DFT results

Task: estimate the r2SCAN result for a Ga atom (bonded to 4 O; 3.52 Å from the defect) at an O vacancy (charge 0; the missing O was bonded to 3 Ga; nearest metals Ga at 1.6 Å, Ga at 1.8 Å, Ga at 2.4 Å, Zn at 2.7 Å and Ga at 3.5 Å) in In-Ga-Zn oxide (amorphous, 1:2:1 metal atomic ratio) (remark: such values missed their lab check; a learned potential made the glass).
Answer: gallium-71 quadrupolar coupling C_Q -16.7 MHz and quadrupolar asymmetry parameter η_Q 0.81

Q: What does r2SCAN with semicore states give for a Ga atom (bonded to 4 O at 1.80 to 1.88 Å) (the higher in coupling of 2 such) in In-Ga-Zn oxide (amorphous, 1:3:2 metal atomic ratio) (pristine, quenched model 4) (remark: such values missed their lab check; a learned potential made the glass)?
A: The gallium-71 quadrupolar coupling C_Q is 18.4 MHz.

Q: What does HSE06 on r2SCAN geometries give for a Ga atom (neighbours O at 1.84, 1.85, 1.86 and 1.89 Å; nearest metal Ga at 2.97 Å; 2.32 Å from the defect) at interstitial H (charge +1; as a hydroxyl; nearest metals Ga at 2.3 Å, Zn at 2.6 Å, Ga at 2.9 Å, In at 3.1 Å and Ga at 3.2 Å) in In-Ga-Zn oxide (amorphous, 2:2:1 metal atomic ratio) (remark: such values missed their lab check; a learned potential made the glass; includes a lasting rearrangement of the glass)?
A: The gallium-71 quadrupolar coupling C_Q is 15.2 MHz and the quadrupolar asymmetry parameter η_Q is 0.13.

Task: estimate the HSE06 on r2SCAN geometries result for a Ga atom (bonded to 4 O; to 5 O without the defect; 3.09 Å from the defect) at interstitial H (charge -1; as a hydroxyl; nearest metals Ga at 2.6 Å, Zn at 2.7 Å, Ga at 3.1 Å, Ga at 3.2 Å and Ga at 3.3 Å) in amorphous Ga-Zn oxide (Ga:Zn = 5:1) (remark: such values missed their lab check; a learned potential made the glass; metals trap two of the electrons, and in HSE06 such forms are almost never as stable as charge +1; includes a lasting rearrangement of the glass).
Answer: gallium-71 quadrupolar coupling C_Q 19.2 MHz

Q: What does r2SCAN give for a Ga atom (bonded to 4 O; 3.04 Å from the defect) at interstitial H (charge +1; as a hydroxyl; nearest metals In at 2.5 Å, In at 2.7 Å, Ga at 3.0 Å, In at 3.2 Å and In at 3.3 Å) in In-Ga-Zn oxide (amorphous, 1:4:1 metal atomic ratio) (remark: such values missed their lab check; a learned potential made the glass)?
A: The gallium-71 quadrupolar coupling C_Q is -16.5 MHz and the quadrupolar asymmetry parameter η_Q is 0.66.

Task: estimate the r2SCAN with semicore states result for a Ga atom (bonded to 4 O at 1.82 to 1.88 Å) in In-Ga-Zn oxide (amorphous, 1:3:6 metal atomic ratio) (pristine, quenched model 2) (remark: such values missed their lab check; a learned potential made the glass; the sign means little, as η is near 1).
Answer: gallium-71 quadrupolar coupling C_Q -13.0 MHz

Q: What does HSE06 on r2SCAN geometries give for a Ga atom (bonded to 4 O; 2.43 Å from the defect) at interstitial H (charge -1; as a hydroxyl; nearest metals Ga at 2.4 Å, Zn at 2.5 Å, Zn at 2.5 Å, In at 2.6 Å and In at 3.1 Å) in low-density a-InGaZnO4 (ρ = 5.24 g/cm³) (remark: such values missed their lab check; a learned potential made the glass; metals trap two of the electrons, and in HSE06 such forms are almost never as stable as charge +1; includes a lasting rearrangement of the glass)?
A: The gallium-71 quadrupolar coupling C_Q is 18.5 MHz.

Q: What does HSE06 on r2SCAN geometries give for a Ga atom (bonded to 5 O; 3.48 Å from the defect) at an O vacancy holding one H (charge +1; as H on metal; the missing O was bonded to 1 In and 2 Ga; nearest metals Ga at 1.9 Å, Ga at 2.0 Å, In at 2.3 Å, In at 3.3 Å and Ga at 3.5 Å) in amorphous In-Ga-O with In:Ga = 1:2 (remark: such values missed their lab check; a learned potential made the glass; the sign means little, as η is near 1)?
A: The gallium-71 quadrupolar coupling C_Q is -9.2 MHz.

Q: What does LAK on r2SCAN geometries give for a Ga atom (bonded to 4 O; to 5 O without the defect; 2.75 Å from the defect) at interstitial H (charge -1; as H on metal; nearest metals In at 1.9 Å, In at 1.9 Å, Ga at 2.7 Å, Zn at 3.0 Å and Zn at 3.0 Å) in In-Ga-Zn oxide (amorphous, 3:1:1 metal atomic ratio) (remark: such values missed their lab check; a learned potential made the glass; usually not the lowest form at this charge; includes a lasting rearrangement of the glass)?
A: The gallium-71 quadrupolar coupling C_Q is 22.1 MHz.

Task: estimate the HSE06 on r2SCAN geometries result for a Ga atom (with a share of the trapped electrons; neighbours O at 1.88, 1.90 and 1.99 Å; nearest metal Ga at 2.40 Å; 3.27 Å from the defect) at an O vacancy holding one H (charge -1; as H on metal; the missing O was bonded to 3 Ga; nearest metals Ga at 1.9 Å, Ga at 1.9 Å, Ga at 2.3 Å, Zn at 3.2 Å and Ga at 3.3 Å) in amorphous Ga-Zn-O with Ga:Zn = 2:1 (remark: such values missed their lab check; a learned potential made the glass; metals trap two of the electrons, and in HSE06 such forms are almost never as stable as charge +1).
Answer: gallium-71 quadrupolar coupling C_Q 31.2 MHz and quadrupolar asymmetry parameter η_Q 0.54

Q: What does HSE06 on r2SCAN geometries give for a Ga atom (bonded to 4 O at 1.80 to 1.94 Å) in In-Ga-Zn oxide (amorphous, 2:1:1 metal atomic ratio) (pristine, quenched model 4) (remark: such values missed their lab check; a learned potential made the glass)?
A: The gallium-71 quadrupolar coupling C_Q is -31.7 MHz.

Task: estimate the HSE06 on r2SCAN geometries result for a Ga atom (bonded to 4 O at 1.81 to 1.89 Å) (the higher in coupling of 2 such) in amorphous In-Ga-O with In:Ga = 1:5 (pristine, quenched model 2) (remark: such values missed their lab check; a learned potential made the glass).
Answer: gallium-71 quadrupolar coupling C_Q 19.2 MHz